{"compound": "Ca2AuAs", "space_group": "Fm-3m", "method": "hybrid DFT (HSE06)", "mean atomic volume [Å³/atom]": 24.0}
{"compound": "TiPdTe4", "space_group": "P-3m1, No. 164", "method": "rSCAN", "remark": "doubtful: the average over energy may be far from the value at the Fermi level itself, and can even change the other way", "D(E) averaged from about 0.2 eV below to about 0.2 eV above EF [states/eV per atom]": 0.499}
{"compound": "L1₁-ordered PtCu", "method": "DFT-PBEsol", "D(E) averaged from about 0.2 eV below to about 0.2 eV above EF [states/eV per atom]": 0.429, "mean Fermi speed [10⁵ m/s]": 7.348}
{"compound": "HfTaAl4", "space_group": "F-43m, No. 216", "method": "DFT-PBEsol", "polarization-averaged intraband plasma energy [eV]": 4.200, "bulk resistivity × MFP, directional mean [10⁻¹⁶ Ω m²]": 15.99, "Poisson's ratio (Voigt–Reuss–Hill average)": 0.221, "longitudinal sound velocity vl (polycrystalline) [km/s]": 5.779, "transverse acoustic velocity vT in polycrystalline form [km/s]": 3.460, "θD from the mean sound velocity [K]": 450.9}
{"compound": "In2Al2NP3", "space_group": "Pmm2, No. 25", "system": "-1.5% uniaxial deformation along [010]", "method": "GFN1-xTB (tight binding)", "remark": "without LO-TO splitting", "maximum zone-center phonon frequency (no LO-TO splitting) [cm-1]": 460}
{"compound": "BaTiAs2O8", "space_group": "P-3m1, No. 164", "method": "PET-OMAD-S (machine-learned potential)", "wavenumber of the lowest-lying optical phonon at the Brillouin zone centre (negative if imaginary) [cm-1]": -106.5}
{"compound": "GeHf2Te3", "space_group": "P-3m1, No. 164", "method": "optB88-vdW", "ΔHf [eV per atom]": -0.25}
{"compound": "Ga3P2Bi", "space_group": "P3m1", "system": "on the lattice of Ga3P2Sb", "method": "DFT (r2SCAN)", "D(E) averaged from about 0.2 eV below to about 0.2 eV above EF [states/eV per atom]": 0.091}
{"compound": "BaMg2As2O8", "space_group": "R-3, No. 148", "method": "SevenNet-l3i5 (machine-learned potential)", "remark": "without LO-TO splitting", "maximum zone-center phonon frequency (no LO-TO splitting) [cm-1]": 863}
{"compound": "PtPd2Cu", "space_group": "P4/mmm, No. 123", "method": "DFT-PBEsol", "θD from the mean sound velocity [K]": 302.9}
{"compound": "GaAl2BP4", "space_group": "R3m, No. 160", "method": "DFT-PBEsol", "mean atomic volume [Å³/atom]": 18.1}
{"compound": "YIr2Al3", "space_group": "P6/mmm, No. 191", "method": "vdW-DF3-opt1", "D(E) averaged from about 0.2 eV below to about 0.2 eV above EF [states/eV per atom]": 0.549}
{"compound": "PbCd4Te2Se3", "space_group": "Cm, No. 8", "method": "DFT (r2SCAN)", "wavenumber of the lowest-lying optical phonon at the Brillouin zone centre (negative if imaginary) [cm-1]": 25.48}
{"compound": "ordered Mg0.25Cd0.5Zn0.25S0.25Se0.75", "space_group": "Pm, No. 6", "method": "DFT-PBEsol", "remark": "without LO-TO splitting", "maximum zone-center phonon frequency (no LO-TO splitting) [cm-1]": 307}
{"compound": "ZrSnO4", "space_group": "I-4m2, No. 119", "system": "+2.4% biaxial strain in (001), no Poisson relaxation", "method": "DFT (r2SCAN)", "wavenumber of the lowest-lying optical phonon at the Brillouin zone centre (negative if imaginary) [cm-1]": 140.7}
{"compound": "HfWSSe3", "space_group": "P3m1", "method": "rVV10", "D(E) averaged from about 0.2 eV below to about 0.2 eV above EF [states/eV per atom]": 0.240, "G_Hill [GPa]": 22.51, "Young's modulus (Voigt–Reuss–Hill average) [GPa]": 58.10, "stiffness matrix element C11 [GPa]": 140.9, "stiffness matrix element C12 [GPa]": 51.58, "stiffness matrix element C13 [GPa]": 11.62}
{"compound": "TaGeAs", "space_group": "P3212", "method": "DFT (r2SCAN)", "D(E) averaged from about 0.4 eV below to about 0.4 eV above EF [states/eV per atom]": 0.409, "G_Hill [GPa]": 80.06, "Young's modulus (Voigt–Reuss–Hill average) [GPa]": 204.9, "highest Γ-point phonon frequency of the simulation cell [cm-1]": 235.0, "E_mix (ref. TaGe2 and TaAs2, both P6222) [meV per atom]": 5.727, "Poisson's ratio (Voigt–Reuss–Hill average)": 0.279}
{"compound": "MnRh2Ga", "space_group": "Fm-3m, No. 225", "system": "-0.75% uniaxial deformation along [001]", "method": "DFT (r2SCAN)", "mean atomic volume [Å³/atom]": 13.6}
{"compound": "ordered Ga0.5Al0.5As", "space_group": "P3m1, No. 156", "method": "PET-OMAD-S (machine-learned potential)", "remark": "without LO-TO splitting", "maximum zone-center phonon frequency (no LO-TO splitting) [cm-1]": 348}
{"compound": "RuB2", "space_group": "Pmmn", "method": "DFT-PBEsol", "ΔHf [eV per atom]": -0.32}
{"compound": "LaAuIn2Si", "space_group": "Imm2, No. 44", "method": "hybrid DFT (HSE06)", "ΔHf [eV per atom]": -0.45}
{"compound": "IrGe", "space_group": "R-3m", "method": "PET-OMAD-S (machine-learned potential)", "G_Hill [GPa]": 23.35, "Young's modulus (Voigt–Reuss–Hill average) [GPa]": 67.15, "stiffness matrix element C11 [GPa]": 237.2, "stiffness matrix element C12 [GPa]": 195.4, "stiffness matrix element C13 [GPa]": 138.9, "stiffness matrix element C33 [GPa]": 223.3}
{"compound": "PbCdTe2", "space_group": "P3m1", "method": "r²SCAN+rVV10", "conduction-band effective mass [m0]": 0.34}
{"compound": "HfPtPdCu", "space_group": "I-4m2, No. 119", "system": "(001) plane strained biaxially by +0.8%", "method": "DFT-PBEsol", "D(E) averaged from about 0.2 eV below to about 0.2 eV above EF [states/eV per atom]": 0.363, "mean Fermi speed [10⁵ m/s]": 5.558, "elastic strain energy [meV per atom]": 1.622, "mean biaxial stress (tension positive) [GPa]": 2.102}
{"compound": "BaNa2Y", "space_group": "P4/mmm", "system": "on the lattice of BaCa2Y", "method": "DFT (r2SCAN)", "remark": "without LO-TO splitting", "maximum zone-center phonon frequency (no LO-TO splitting) [cm-1]": 143}
{"compound": "TaCoRh", "space_group": "C2/m, No. 12", "system": "(001) plane strained biaxially by -1.5%", "method": "PET-OMat-S (machine-learned potential)", "remark": "without LO-TO splitting", "maximum zone-center phonon frequency (no LO-TO splitting) [cm-1]": 238}
{"compound": "NbRuIrCo", "space_group": "Pmmm, No. 47", "system": "4.5 GPa", "method": "optB88-vdW", "mean atomic volume [Å³/atom]": 13.8}
{"compound": "zinc telluride", "space_group": "P6422, No. 181", "system": "(11-20) plane strained biaxially by +1.2%", "method": "hybrid DFT (HSE06)", "computed bandgap energy [eV]": 1.26, "experimental value": "unstrained ZnTe (zincblende, F-43m): band gap = 2.3 eV"}
{"compound": "MgHg5Se4Te2", "space_group": "P3m1, No. 156", "method": "DFT (r2SCAN)", "mean atomic volume [Å³/atom]": 31.0}
{"compound": "MnAs4", "space_group": "P-1, No. 2", "method": "SevenNet-l3i5 (machine-learned potential)", "remark": "doubtful", "bulk modulus B [GPa]": 81}
{"compound": "CsAg5Bi2", "space_group": "P3m1, No. 156", "method": "DFT-PBEsol", "mean atomic volume [Å³/atom]": 27.4}
{"compound": "wurtz-stannite AgCd2GaSe4", "space_group": "Pmn21, No. 31", "method": "DFT-PBEsol", "hole effective mass (harmonic mean over directions) [m0]": 0.151, "G_Hill [GPa]": 16.52, "Young's modulus (Voigt–Reuss–Hill average) [GPa]": 45.07, "Poisson's ratio (Voigt–Reuss–Hill average)": 0.364, "longitudinal sound velocity vl (polycrystalline) [km/s]": 3.683}